DFT results

[r²SCAN] β-silicon nitride (#176), P_{Si}-Ti_{Si}, C1-symmetric defect with net charge +1: mean P–N distance (defect P to 4 N neighbours) = 1.648 angstrom, total spin magnetic moment = 0 Bohr magnetons